{"formula": "KNaV2W2O12", "sg": "No. 7", "xc": "a learned potential, harmonic, on a structure that the potential relaxed and DFT didn't", "lowest Γ-point optical phonon frequency from a machine-learned potential (negative if imaginary) [cm^-1]": 46, "highest Γ-point phonon frequency without LO-TO splitting (machine-learning potential) [cm^-1]": 1001, "minimum phonon frequency over cell-doubling q-points with a machine-learned interatomic potential (negative values denote imaginary frequencies) [cm^-1]": -16, "most negative phonon frequency (MLIP, 0 if no imaginary modes) [cm^-1]": -16, "maximum phonon frequency (machine-learning potential) [cm^-1]": 1017}
{"formula": "MgSn4Sb", "sg": "P6/mmm", "xc": "r²SCAN+rVV10", "bulk elastic modulus [GPa]": 55}
{"formula": "HoPdGa", "sg": "Pnma", "xc": "r²SCAN", "mean atomic volume [Å³ per atom]": 19.2}
{"formula": "Al2H3F3", "sg": "R32", "case": "(10-11) surface", "xc": "r²SCAN", "remark": "may be polar", "specific surface energy [J m-2]": 1.50}
{"formula": "Li2MgTa2Nb2O8", "sg": "Pm", "xc": "r²SCAN", "volumetric mass density [g cm⁻³]": 7.71, "formation energy ΔEcp relative to the most competing phases [meV atom⁻¹]": 27, "cohesive energy [eV atom⁻¹]": 6.41}
{"formula": "2H-NaTaS2", "case": "temperature: 300", "xc": "self-consistent phonons (a learned potential corrected by r²SCAN, on DFT's structure as the potential relaxed it when warm)", "lowest static mode wavenumber in the superlattice at 300 K from SCPH using an r2SCAN-corrected machine-learned force field [cm^-1]": 28, "static frequency of the softest cell-doubling mode at 300 K (SCPH, r2SCAN-corrected potential) [cm^-1]": 28, "static ω(Γ) of the lowest optical branch at T = 300 K (SCPH, ML potential corrected to r2SCAN) [cm^-1]": 42, "degree of anharmonicity at 300 K (SCPH, machine-learned potential corrected to r2SCAN)": 0.15, "volume at 300 K from SCPH with an r2SCAN-corrected machine-learned potential [Å³ per atom]": 17.87, "vibrational free energy F_vib at T = 300 K (SCPH, r²SCAN-corrected ML potential) [meV atom⁻¹]": 7.7}
{"formula": "CaWN2 (calcium tungsten nitride)", "sg": "No. 11", "xc": "r²SCAN", "volumetric mass density [g cm⁻³]": 9.07, "formation energy ΔEcp relative to the most competing phases [meV atom⁻¹]": 165, "cohesive energy [eV atom⁻¹]": 5.83, "total density of states (TDOS) at EF [per eV per atom]": 0.17}
{"formula": "K4Cd4W3MoTe8Cl12", "sg": "No. 146", "xc": "r²SCAN", "enthalpy of formation [eV atom⁻¹]": -1.11}
{"formula": "Na3CaCrRe3B8P16", "sg": "No. 160", "case": "temperature: 300", "xc": "r²SCAN", "maximum directional lattice thermal conductivity at 300 K from the Boltzmann transport equation with r2SCAN [W/(m K)]": 21.74, "Tr(κL)/3 of the isotopically pure material at 300 K (BTE, r2SCAN functional) [W/(m K)]": 16.17, "relative weight of four-phonon processes in the scattering of heat-conducting phonons at 300 K (r2SCAN Boltzmann transport) [%]": 4.5, "phonon mean free path at which the normalized cumulative κL reaches 0.5 (BTE with r2SCAN, T = 300 K) [nm]": 97.4, "κph,a (300 K, r2SCAN BTE) [W/(m K)]": 21.74, "b-axis κl at T = 300 K obtained by solving the BTE with the r²SCAN functional [W/(m K)]": 21.74}
{"formula": "TaCoSb (tantalum cobalt antimonide)", "sg": "No. 216", "xc": "r²SCAN", "total magnetic moment per atom [μB per atom]": 0.00}
{"formula": "InGaN2 (indium gallium nitride)", "sg": "No. 122", "xc": "r²SCAN+rVV10", "mean atomic volume [Å³ per atom]": 13.2}
{"formula": "ScZrTiB6 (scandium zirconium titanium boride)", "sg": "No. 183", "xc": "r²SCAN", "enthalpy of formation [eV atom⁻¹]": -1.02}
{"formula": "Sn7Te3S10Cl8", "sg": "P1", "xc": "r²SCAN", "high-frequency dielectric constant": 6.05}
{"formula": "rock salt ThN", "case": "wavelength: 633, thickness: 10", "xc": "r²SCAN", "color coordinate a*": -7, "CIE b*": 49, "CIELAB chroma": 49, "flat-surface solar absorptance [%]": 35, "light transmittance τv of a layer of thickness 10 nm under daylight illumination [%]": 68, "hyperbolic window width ΔE [eV]": 0.00}
{"formula": "SnVO2 (tin vanadium oxide)", "sg": "No. 166", "xc": "r²SCAN+DMFT at 600 K", "relative resistivity variation (assumed scattering rate 1/τ → 0.1/τ) [%]": 82}
{"formula": "CdHfS3", "sg": "R-3", "xc": "r²SCAN", "shear modulus G [GPa]": 21, "Young modulus [GPa]": 59}